{"formula": "MnAu9Ag2", "sg": "P4/mmm", "xc": "r²SCAN", "remark": "not the ground state", "density of states within about 0.4 eV of the Fermi energy [states/eV per atom]": 0.307, "degree of spin polarisation around EF [%]": -11.50, "maximum atom-resolved spin moment [μB]": 4.473}